Computed values

r2SCAN with a full core hole gives an O atom (neighbours Zn at 1.95 Å (which has 4 O), Zn at 2.01 Å (4 O), In at 2.04 Å (4 O), Zn at 2.34 Å (5 O); 3.06 Å from the defect) at an O vacancy (charge 0; the missing O was bonded to 3 In and 1 Zn; nearest metals Zn at 1.7 Å, In at 2.1 Å, In at 2.1 Å, In at 2.6 Å and In at 3.5 Å) in a-InGaZnO (In:Ga:Zn = 2:1:1) (broadened by 1 eV, energy scale aligned to the experimental peak of ZnO) (remark: not checked against measurements; a learned potential made the glass) an absolute height of the 1st of 3 peaks in the oxygen K-edge absorption spectrum of 1.12 Mb, a peak absorption cross section at the oxygen K edge (2nd peak out of 3) of 0.69 Mb and a σ_abs at the 3rd of 3 O K-edge peaks of 0.59 Mb. r2SCAN with a full core hole predicts that an O atom (neighbours Ga at 1.80 Å (which has 4 O), Zn at 1.94 Å (4 O), In at 2.12 Å (5 O)) in amorphous InGaZnO₄ generated with a cooling rate of 270 K/ps (defect-free, melt-quenched sample 2, broadened by 1 eV, energy scale aligned to the experimental peak of ZnO) (remark: not checked against measurements; a learned potential made the glass) has an absolute height of the 1st of 4 peaks in the oxygen K-edge absorption spectrum of 0.97 Mb, a peak absorption cross section at the oxygen K edge (2nd peak out of 4) of 0.73 Mb, a σ_abs at the 3rd of 4 O K-edge peaks of 0.58 Mb and an O K-edge absorption cross section at the 4th of 4 peaks of 0.41 Mb. LAK with a full core hole on r2SCAN geometries gives an O atom (neighbours Ga at 1.87 Å (which has 4 O), Zn at 1.94 Å (4 O), Zn at 2.06 Å (4 O), Zn at 2.09 Å (4 O)) in amorphous In-Ga-Zn oxide (In:Ga:Zn = 2:1:2) (defect-free, quenched sample 4, rearranged to a lower form, 1 eV broadening, energy scale calibrated to ZnO's measured peak) (remark: not checked against measurements; a learned potential made the glass) an absolute height of the 1st of 3 peaks in the oxygen K-edge absorption spectrum of 1.22 Mb, a peak absorption cross section at the oxygen K edge (2nd peak out of 3) of 1.09 Mb and a σ_abs at the 3rd of 3 O K-edge peaks of 0.47 Mb. r2SCAN with half a core hole predicts that an O atom (neighbours Ga at 1.88 Å (which has 4 O), Ga at 1.94 Å (5 O), In at 2.12 Å (5 O); 2.93 Å from the defect) at an O vacancy (charge 0; the missing O was bonded to 3 In and 1 Ga; nearest metals Ga at 1.6 Å, In at 1.9 Å, In at 2.4 Å, In at 2.5 Å and In at 3.7 Å) in amorphous InGaO_x (In/Ga = 3/1) (broadened by 1 eV, energy scale aligned to the experimental peak of ZnO) (remark: not checked against measurements; a learned potential made the glass) has an absolute height of the 1st of 5 peaks in the oxygen K-edge absorption spectrum of 0.79 Mb, a peak absorption cross section at the oxygen K edge (2nd peak out of 5) of 0.85 Mb, a σ_abs at the 3rd of 5 O K-edge peaks of 0.76 Mb, an O K-edge absorption cross section at the 4th of 5 peaks of 0.72 Mb and an O K-edge absorption cross section at the 5th of 5 peaks of 0.82 Mb. r2SCAN with half a core hole predicts that an O atom (neighbours Ga at 1.89 Å (which has 4 O), Zn at 1.97 Å (4 O), Zn at 2.06 Å (4 O), In at 2.15 Å (5 O)) in amorphous In-Ga-Zn oxide (In:Ga:Zn = 1:2:1) (defect-free, quenched sample 2, 1 eV broadening, energy scale calibrated to ZnO's measured peak) (remark: not checked against measurements; a learned potential made the glass) has an absolute height of the 1st of 2 peaks in the oxygen K-edge absorption spectrum of 1.01 Mb and a peak absorption cross section at the oxygen K edge (2nd peak out of 2) of 1.28 Mb. LAK with a full core hole on r2SCAN geometries gives an O atom (neighbours Ga at 1.84 Å (which has 4 O), Ga at 1.85 Å (4 O), In at 2.12 Å (6 O)) in amorphous InGaO_x (In/Ga = 1/1) (defect-free, melt-quenched sample 1, broadened by 1 eV, energy scale aligned to the experimental peak of ZnO) (remark: not checked against measurements; a learned potential made the glass) an absolute height of the 1st of 3 peaks in the oxygen K-edge absorption spectrum of 0.74 Mb, a peak absorption cross section at the oxygen K edge (2nd peak out of 3) of 0.94 Mb and a σ_abs at the 3rd of 3 O K-edge peaks of 0.83 Mb. r2SCAN with a full core hole gives an O atom (neighbours Zn at 1.91 Å (which has 4 O), In at 2.15 Å (5 O), In at 2.19 Å (6 O), In at 2.20 Å (6 O)) in amorphous In-Zn oxide (In:Zn = 1:1) (defect-free, quenched sample 3, 1 eV broadening, energy scale calibrated to ZnO's measured peak) (remark: not checked against measurements; a learned potential made the glass) an absolute height of the 1st of 2 peaks in the oxygen K-edge absorption spectrum of 1.01 Mb and a peak absorption cross section at the oxygen K edge (2nd peak out of 2) of 0.92 Mb. r2SCAN with half a core hole gives an O atom (neighbours In at 2.24 Å (which has 6 O), In at 2.28 Å (5 O), In at 2.32 Å (6 O), Zn at 2.32 Å (5 O), In at 2.38 Å (6 O)) in a-InGaZnO (In:Ga:Zn = 3:1:1) (defect-free, melt-quenched sample 3, broadened by 1 eV, energy scale aligned to the experimental peak of ZnO) (remark: not checked against measurements; a learned potential made the glass) an absolute height of the 1st of 2 peaks in the oxygen K-edge absorption spectrum of 1.10 Mb and a peak absorption cross section at the oxygen K edge (2nd peak out of 2) of 1.12 Mb. LAK with a full core hole on r2SCAN geometries gives an O atom (of a hydroxyl; neighbours Zn at 2.08 Å (which has 4 O), In at 2.17 Å (5 O), In at 2.31 Å (5 O); H at 1.009 Å; 1.01 Å from the defect) at interstitial H (charge +1; as a hydroxyl; nearest metals Zn at 2.4 Å, In at 2.5 Å, In at 2.6 Å, In at 2.7 Å and In at 2.7 Å) in amorphous In-Ga-Zn oxide (In:Ga:Zn = 4:1:1) (1 eV broadening, energy scale calibrated to ZnO's measured peak) (remark: not checked against measurements; a learned potential made the glass) an absolute height of the 1st of 3 peaks in the oxygen K-edge absorption spectrum of 0.59 Mb, a peak absorption cross section at the oxygen K edge (2nd peak out of 3) of 1.48 Mb and a σ_abs at the 3rd of 3 O K-edge peaks of 0.39 Mb. r2SCAN with half a core hole predicts that an O atom (neighbours Ga at 1.82 Å (which has 4 O), Zn at 2.04 Å (3 O), In at 2.10 Å (5 O); 2.38 Å from the defect) at an O vacancy (charge +2; the missing O was bonded to 2 In, 1 Ga and 1 Zn; nearest metals Zn at 1.8 Å, Ga at 2.5 Å, In at 2.6 Å, In at 2.7 Å and Zn at 3.5 Å) in amorphous In-Ga-Zn oxide (In:Ga:Zn = 4:2:3) (1 eV broadening, energy scale calibrated to ZnO's measured peak) (remark: not checked against measurements; a learned potential made the glass; the structure isn't a minimum in HSE06) has an absolute height of the 1st of 4 peaks in the oxygen K-edge absorption spectrum of 0.84 Mb, a peak absorption cross section at the oxygen K edge (2nd peak out of 4) of 1.05 Mb, a σ_abs at the 3rd of 4 O K-edge peaks of 1.07 Mb and an O K-edge absorption cross section at the 4th of 4 peaks of 0.67 Mb. r2SCAN with half a core hole gives an O atom (neighbours Zn at 1.99 Å (which has 5 O), In at 2.00 Å (5 O), In at 2.05 Å (5 O)) in a-InGaZnO (In:Ga:Zn = 10:1:1) (defect-free, melt-quenched sample 2, broadened by 1 eV, energy scale aligned to the experimental peak of ZnO) (remark: not checked against measurements; a learned potential made the glass) an absolute height of the 1st of 4 peaks in the oxygen K-edge absorption spectrum of 0.77 Mb, a peak absorption cross section at the oxygen K edge (2nd peak out of 4) of 0.75 Mb, a σ_abs at the 3rd of 4 O K-edge peaks of 0.80 Mb and an O K-edge absorption cross section at the 4th of 4 peaks of 0.67 Mb. LAK with a full core hole on r2SCAN geometries gives an O atom (neighbours Zn at 1.95 Å (which has 4 O), Zn at 2.07 Å (4 O), Zn at 2.08 Å (4 O), In at 2.11 Å (5 O); 2.44 Å from the defect) at an O vacancy (charge 0; the missing O was bonded to 3 In and 1 Zn; nearest metals In at 2.0 Å, In at 2.0 Å, In at 2.7 Å, Zn at 2.7 Å and Zn at 2.9 Å) in amorphous In-Zn oxide (In:Zn = 1:3) (1 eV broadening, energy scale calibrated to ZnO's measured peak) (remark: not checked against measurements; a learned potential made the glass; it may ionize in a larger cell) an absolute height of the 1st of 2 peaks in the oxygen K-edge absorption spectrum of 1.31 Mb and a peak absorption cross section at the oxygen K edge (2nd peak out of 2) of 0.41 Mb. r2SCAN with a full core hole gives an O atom (neighbours Ga at 1.83 Å (which has 3 O), Zn at 2.04 Å (4 O), Zn at 2.12 Å (4 O), Zn at 2.21 Å (3 O); 2.49 Å from the defect) at an O vacancy (charge 0; the missing O was bonded to 1 Ga and 3 Zn; nearest metals Zn at 1.4 Å, Zn at 1.6 Å, Zn at 2.0 Å, Ga at 2.5 Å and Zn at 2.9 Å) in a-InGaZnO (In:Ga:Zn = 1:3:6) (broadened by 1 eV, energy scale aligned to the experimental peak of ZnO) (remark: not checked against measurements; a learned potential made the glass) an absolute height of the 1st of 4 peaks in the oxygen K-edge absorption spectrum of 1.10 Mb, a peak absorption cross section at the oxygen K edge (2nd peak out of 4) of 0.70 Mb, a σ_abs at the 3rd of 4 O K-edge peaks of 0.66 Mb and an O K-edge absorption cross section at the 4th of 4 peaks of 0.44 Mb. LAK with a full core hole on r2SCAN geometries gives an O atom (neighbours Zn at 1.88 Å (which has 4 O), In at 2.13 Å (5 O), In at 2.26 Å (6 O), In at 2.48 Å (6 O)) in a-InGaZnO (In:Ga:Zn = 1:1:2) (defect-free, melt-quenched sample 2, broadened by 1 eV, energy scale aligned to the experimental peak of ZnO) (remark: not checked against measurements; a learned potential made the glass) an absolute height of the 1st of 4 peaks in the oxygen K-edge absorption spectrum of 0.82 Mb, a peak absorption cross section at the oxygen K edge (2nd peak out of 4) of 0.61 Mb, a σ_abs at the 3rd of 4 O K-edge peaks of 0.46 Mb and an O K-edge absorption cross section at the 4th of 4 peaks of 0.39 Mb. r2SCAN with a full core hole gives an O atom (neighbours Zn at 1.99 Å (which has 4 O), In at 2.14 Å (5 O), In at 2.30 Å (5 O), In at 2.39 Å (4 O); 2.97 Å from the defect) at an O vacancy (charge 0; the missing O was bonded to 3 In and 1 Zn; nearest metals Zn at 1.5 Å, In at 2.0 Å, In at 2.4 Å, In at 2.7 Å and In at 3.4 Å) in a-InGaZnO (In:Ga:Zn = 3:1:2) (broadened by 1 eV, energy scale aligned to the experimental peak of ZnO) (remark: not checked against measurements; a learned potential made the glass; includes a lasting rearrangement of the glass) an absolute height of the 1st of 2 peaks in the oxygen K-edge absorption spectrum of 0.76 Mb and a peak absorption cross section at the oxygen K edge (2nd peak out of 2) of 0.88 Mb.